Simulation summary

Task: estimate the GGA-PBEsol result for the (010) surface of Zn3SSe2 [Cc] (11.8 Å film).
Answer: IP 5.7 eV